Calculated properties

According to r²SCAN, HfCoIr (space group Imma) has a ⟨μ_spin(Co)⟩ including induced moments of 1.8 μB.
At the r²SCAN level, HfFeAs (space group P4/nmm) shows a ⟨μ_spin(Fe)⟩ including induced moments of 2.44 μB.
At the r²SCAN+rVV10 level, RbIrHCl6 (space group Pm) shows a ⟨μ_spin(Ir)⟩ including induced moments of 1 μB.
At the r²SCAN+U level, MgNiAl4O8 (space group R3m) shows a ⟨μ_spin(Ni)⟩ including induced moments of 2 μB.
According to r²SCAN, CoMn4O8 (space group R-3m) has a ⟨μ_spin(Co)⟩ including induced moments of 2.88 μB.
According to r²SCAN+U+rVV10, K3Mn2Cl7 (space group I4/mmm) has a ⟨μ_spin(Mn)⟩ including induced moments of 5 μB.
At the r²SCAN+U level, Ba3CrSn2O9 (space group C2/m) shows a ⟨μ_spin(Cr)⟩ including induced moments of 2 μB.
According to r²SCAN, La4SiBi2 (space group I-42d) has a ⟨μ_spin(La)⟩ including induced moments of 0.40 μB.
According to r²SCAN+rVV10, C3H6MnN4O4 (space group Pca2_1) has a ⟨μ_spin(Mn)⟩ including induced moments of 5 μB.
According to r²SCAN, FeSn4 (space group I4/mmm) has a ⟨μ_spin(Fe)⟩ including induced moments of 1.85 μB.
According to r²SCAN+U, CoRh2GeO6 (space group R3) has a ⟨μ_spin(Co)⟩ including induced moments of 3 μB.
According to r²SCAN, V2CrFe (space group P4/mmm) has a ⟨μ_spin(V)⟩ including induced moments of 1.63 μB, a ⟨μ_spin(Cr)⟩ including induced moments of 1.81 μB and a ⟨μ_spin(Fe)⟩ including induced moments of 1.97 μB.
At the r²SCAN level, NiCu (space group P-6m2) shows a ⟨μ_spin(Ni)⟩ including induced moments of 0.38 μB.
At the r²SCAN level, Sr2Co2Ge2C (space group C2/m) (remark: With all its spins parallel, the crystal lies 8.1 meV per spin above this order in r2SCAN, which is far less than in the model. So its spins don't follow the model, and none of these values can be relied on) shows a ⟨μ_spin(Co)⟩ including induced moments of 0.69 μB.
At the r²SCAN+U+rVV10 level, FeAuI4 (space group I-4) shows a ⟨μ_spin(Fe)⟩ including induced moments of 5 μB.
At the r²SCAN+U level, AcCrSbO6 (space group Cc) shows a ⟨μ_spin(Cr)⟩ including induced moments of 2 μB.